DFT results

| crystal | symmetry | functional | result |
|---|---|---|---|
| ordered Ba₀.₅Sr₀.₅Pt | Pmmn | r²SCAN+rVV10 | formation energy -0.81 eV atom⁻¹ |
| DyZrGa₆ | Fm-3m | DFT-r2SCAN | atomic volume 18.0 Å³/atom |